First-principles data

SevenNet-l3i5 (machine-learned potential) gives Mg2HfZn6 (No. 191) an elastic constant C44 of 15.08 GPa, a Poisson's ratio (Hill average) of 0.367, a longitudinal speed of sound in a polycrystal of 3.745 km/s, a transverse speed of sound in a polycrystal of 1.718 km/s and an elastic Debye temperature of 224.1 K. HSE gives TiNbWAl (P4mm) (at 5 GPa) a volume of 15.9 Å³/atom. PET-OMat-S (machine-learned potential) predicts that TiNiP (No. 194) has an elastic constant C44 of 81.89 GPa, a Poisson's ratio (Hill average) of 0.308, a longitudinal speed of sound in a polycrystal of 6.891 km/s, a transverse speed of sound in a polycrystal of 3.630 km/s and an elastic Debye temperature of 510.1 K. vdW-DF-cx gives ordered Mg0.6Cd0.4Se (No. 119) (keeping the Mg3Hg2Se5 lattice) a theoretical smallest direct gap of 1.458 eV. r2SCAN0+SOC predicts that ordered Cd0.8Hg0.2Se0.2Te0.8 (No. 82) (uniaxial strain ∥ [110]: -1.2%) has a volume of 33.2 Å³/atom. GGA-PBEsol predicts that PdIn (No. 191) has a resistivity times mean free path, ρλ (along c) of 6.762 10⁻¹⁶ Ω m². GGA-PBEsol gives Ga5PN3Sb (No. 160) a volume of 15.8 Å³/atom. r²SCAN predicts that hcp Pb (No. 194) (hcp (A3) input geometry) (remark: without LO-TO splitting) has a highest zone-center phonon of 57 cm-1.